First-principles data

crystal & case & functional & remark & thermochemical threshold energy at 0 K [eV] \\
\hline
the gas-phase dissociative ionization e⁻ + Se(SiH3)Cl → SeCl⁺ + SiH3 + 2 e⁻ & - & ωB97M-V//ωB97X-D3(BJ) & not checked against measurements & 12.33 \\
dipolar dissociation (DD) channel e⁻ + SiHClBr2 → Cl⁻ + [SiHBr2]⁺ + e⁻ (gas phase) & - & CCSD(T)//ωB97X-D3(BJ) & not checked against measurements & 8.70 \\
the gas-phase dissociative ionization e⁻ + Mo(CO)2(N2) → Mo(CO)(N2) + CO⁺ + 2 e⁻ & - & PBE0-D3(BJ)//ωB97X-D3(BJ) & not checked against measurements; a ground state's spin is unsure & 16.34 \\
the gas-phase dissociative electron attachment e⁻ + CuH(hfac) → Cu(hfac) + H⁻ & hfac: hexafluoroacetylacetonato & r²SCAN-D4//ωB97X-D3(BJ) & not checked against measurements & 1.43 \\
the gas-phase dissociative ionization e⁻ + Ru(O)H2 → RuH2 + O⁺ + 2 e⁻ & - & PBE0-D3(BJ)//ωB97X-D3(BJ) & not checked against measurements & 18.77 \\
gas-phase dissociative ionization e⁻ + Ta(NEt)Br3 → Ta(NEt)Br2 + Br⁺ + 2 e⁻ & - & B2GP-PLYP-D3(BJ)//ωB97X-D3(BJ) & not checked against measurements & 16.08 \\
GeO⁺ formation from gas-phase GeOF (e⁻ + GeOF → GeO⁺ + F + 2e⁻) & - & ωB97M-V//ωB97X-D3(BJ) & not checked against measurements & 13.29 \\
gas-phase electron-impact dissociative ionization C2H5I + e⁻ → CH2ICH2⁺ (rearranged) + H + 2e⁻ & parent molecule: iodoethane & ωB97M-V//ωB97X-D3(BJ) & - & 11.39 \\
the gas-phase dissociative electron attachment e⁻ + Si(SiMe3)F2 → SiF2 + SiMe3⁻ & - & ωB97M-V//ωB97X-D3(BJ) & not checked against measurements & 0.35 \\
dipolar dissociation (DD) channel e⁻ + ReO2Cl2 → Cl⁻ + [ReO2Cl]⁺ + e⁻ (gas phase) & - & ωB97M-V//ωB97X-D3(BJ) & not checked against measurements & 9.48 \\
Ta(NH2)⁺ formation from gas-phase TaCl(NH2) (e⁻ + TaCl(NH2) → Ta(NH2)⁺ + Cl + 2e⁻) & - & ωB97M-V//ωB97X-D3(BJ) & not checked against measurements; a ground state's spin is unsure; spin-contaminated & 12.02 \\
dipolar dissociation (DD) channel e⁻ + BH(NH2) → H⁻ + [B(NH2)]⁺ + e⁻ (gas phase) & - & B2GP-PLYP-D3(BJ)//ωB97X-D3(BJ) & not checked against measurements & 11.35 \\
electron-impact ion-pair formation from gas-phase SiF3(NCO) yielding SiF3⁺ and NCO⁻ & - & ωB97M-V//ωB97X-D3(BJ) & not checked against measurements & 11.04 \\
Cl⁺ fragment ion production via e⁻ + MoCl2(CO)3 → MoCl(CO)3 + Cl⁺ + 2e⁻ in the gas phase & - & B2GP-PLYP-D3(BJ)//ωB97X-D3(BJ) & not checked against measurements; a ground state's spin is unsure & 15.94 \\
OsF5 + F⁻ channel of DEA to gaseous OsF6 & - & ωB97M-V//ωB97X-D3(BJ) & not checked against measurements & -0.07 \\
gas-phase dissociative electron attachment e⁻ + c-C4H2F4 → C4HF4 (SMILES FC1(F)[C]=CC1(F)F) + H⁻ & parent molecule: 3,3,4,4-tetrafluorocyclobutene & PBE0-D3(BJ)//ωB97X-D3(BJ) & not checked against measurements & 4.26 \\